First-principles data

Crystal; Space group; experimental value; Method; Remark; Bulk modulus [GPa]
Hg2 S4 Se1 Zn3; R3m, rhombohedral; -; PET-OMat-S (machine-learned potential); -; 56
silver calcium scandium fluoride (AgCaScF6); P3, trigonal; -; HSE06 hybrid DFT; -; 96
Ta-Ti-Mo-Rh compound TaTiMoRh; P4mm, tetragonal; -; PET-OMat-S (machine-learned potential); -; 200
lanthanum silver arsenide (LaAgAs); P6_3/mmc, hexagonal; -; HISS; -; 80
MgLiCuZn; F-43m; -; DFT (PBEsol); -; 56
RuAgO3; Pmmm; -; DFT (PBEsol); -; 164
C1 Si6 Sn1; Pmm2, orthorhombic; -; PET-OMat-S (machine-learned potential); -; 87
Zn5S3SeTe; R3m; -; PET-OMat-S (machine-learned potential); -; 58
InAl2CNO; R-3m; -; DFT (PBEsol); -; 172
Ag1 B2 Li1 S4; I-4, tetragonal; -; DFT (PBEsol); -; 89
titanium nitride (TiN); P6_3/mmc, hexagonal; TiN (Fm-3m): bulk modulus = 277 GPa; DFT (PBEsol); -; 241
Al7As4Sb3; R3m; -; DFT (PBEsol); -; 62
palladium phosphide (Pd2P); Fm-3m, cubic; -; DFT-LDA; -; 194
Hf-Ti-Fe compound HfTiFe4; F-43m, cubic; -; DFT (PBEsol); doubtful; 183
strontium lead selenide (SrPbSe2); R-3m, rhombohedral; -; PET-OMat-S (machine-learned potential); -; 43
Ge1 Li2 Te4 Zn1; I-42m, tetragonal; -; DFT (PBEsol); -; 31
lanthanum copper zinc silicide (La2CuZnSi2); P-6m2, hexagonal; -; PET-OMAD-S (machine-learned potential); -; 80
TiHfW2N4; Pmm2; -; DFT (PBEsol); -; 332
beryllium copper phosphide (BeCuP); R-3m, rhombohedral; -; PET-OMAD-S (machine-learned potential); -; 128
strontium aluminum silicide (SrAl3Si); I4mm, tetragonal; -; PET-MAD-S 1.6 (machine-learned potential); -; 62
titanium sulfide (Ti5S4); I4/m, tetragonal; -; DFT (PBEsol); -; 105
Ge1 Hf2 O8 Sn1; Cmm2, orthorhombic; -; PET-OMat-S (machine-learned potential); -; 197
As3 Ge2 P1 Zn2; C2, monoclinic; -; MACE-MPA-0+D3(BJ) (machine-learned potential); -; 76
PdNiSi2; Pmn21; -; DFT (PBEsol); -; 176
cubic rhodium silicide; P2_13, cubic; -; DFT (PBEsol); -; 248
calcium magnesium telluride (CaMg2Te3); Immm, orthorhombic; -; DFT (PBEsol); -; 46
ruthenium germanide (Ru3Ge2); P-3m1, trigonal; -; DFT (PBEsol); -; 212
MgCdSi2P4; I-4; -; PET-MAD-S 1.6 (machine-learned potential); -; 76
Zr3TiSe8; Cm; -; MACE-MPA-0 (machine-learned potential); -; 48
magnesium copper aluminum selenide (Mg2CuAlSe4); I-42m, tetragonal; -; SOGGA; -; 60
W-Co-Ni compound WCo2Ni; I4/mmm, tetragonal; -; SevenNet-0 (machine-learned potential); -; 240
Cd1 Pb4 S1 Te4; R3m, rhombohedral; -; PET-OMat-S (machine-learned potential); -; 38